Computed values

Formula, Space group, Case, Theory, Result
V4Co5, I4/mmm, -, N12, DOS within ~0.4 eV of EF 1.225 states/eV per atom
Cs2AgAuTe2 (cesium silver gold telluride), No. 187, "(11-20) slab, 7.1 Å slab", HSE12, VBM depth below vacuum 4.78 eV
CaHfV2O8 (calcium hafnium vanadium oxide), No. 119, "(100) slab, 10.5 Å slab", GGA-PBEsol, calculated bandgap energy 2.46 eV
LaFe2C2, Fddd, "(010) surface, 4.3 Å film", GGA-PBEsol, DOS within ~0.2 eV of EF 0.842 states/eV per atom